## marcasite-type NiSe2 (Pnnm), (001) surface, 9.1 Å film
PET-OMat-S (machine-learned potential) results
surface energy: 0.44 J/m²

## cubic AlVO4 (Fd-3m, cubic)
PBEsol results
electron effective mass: 2.73 electron masses

## orthorhombic Cd3ZnSSe3 (Amm2, orthorhombic)
vdW-DF-cx results
calculated band gap: 0.46 eV

## tetragonal Ba2NiO4 (I4/mmm, tetragonal)
HSE06 results
calculated band gap: 0.00 eV

## tetragonal Zr2Ta2Rh (I4/mmm, tetragonal), (1 1 0)-oriented surface, 7.0 Å thick film
r2SCAN results
mean distance to the nearest neighbour: 2.750 Å
distance between the film's outermost nuclei: 4.693 Å
shortest distance between two atoms: 2.687 Å

## orthorhombic NiBi3 (Pnma, orthorhombic), (0 1 0)-oriented surface, 6.1 Å thick film
LDA results
remark: doubtful: it includes the strain energy of another functional's geometry
surface energy: 0.60 J/m²

## rhombohedral Pb2CdSnTe4 (R3m, rhombohedral)
HSE06 results
calculated smallest direct gap: 0.958 eV

## LaLu3O6 (Cm)
MACE-MPA-0 (machine-learned potential) results
shear modulus (Hill average): 46.03 GPa
Young's modulus (Hill average): 123.3 GPa
energy of mixing from Lu2O3 and La2O3 in the P-3m1 structure: 30.02 meV/atom
Poisson's ratio (Hill average): 0.340
longitudinal speed of sound in a polycrystal: 4.578 km/s
transverse speed of sound in a polycrystal: 2.254 km/s